Simulation summary

| crystal | space group | case | theory | remark | result |
|---|---|---|---|---|---|
| rock-salt InN | Fm-3m | (110) surface, 11.7 Å film | LDA | - | work function 4.83 eV |
| La<sub>2</sub>Zr<sub>2</sub>O<sub>7</sub> (lanthanum zirconate) | #227 | Cl<sub>O</sub> defect (next to 4 La), substitution level 1/28 | revPBE | doubtful: it includes the strain energy of another functional's geometry | substitution energy 6.38 eV |
| SnP | I4mm | - | GGA-PBEsol | - | density of states within about 0.2 eV of the Fermi level 0.247 states/eV per atom; mean Fermi velocity 13.67 10⁵ m/s |
| TaW3 | R-3m | (0001) surface, 5.6 Å film | GGA-PBE | - | work function 4.02 eV |
| TiSi (titanium monosilicide) | #65 | - | RPBE | - | density of states within about 0.4 eV of the Fermi level 0.647 states/eV per atom |
| ordered W<sub>0.75</sub>Mo<sub>0.25</sub>SeTe | #8 | Sb<sub>Te</sub> defect (site 1 of 4), doped with 12.5% antimony | PBE+D3(BJ) | doubtful: the moment doesn't fit the electron count, so bands are partly filled on this k-mesh | computed widest gap near the Fermi level 0.497 eV; computed gap between filled and empty levels 0.000 eV |
| ordered In<sub>0.5</sub>Ga<sub>0.5</sub>Al<sub>2</sub>ScO<sub>6</sub> | #2 | - | r2SCANh | - | computed band gap 3.60 eV |
| WCu(110) surface | #123 | t<sub>film</sub> = 7.5 Å | GGA-PBE | - | density of states within about 0.2 eV of the Fermi level 0.786 states/eV per atom |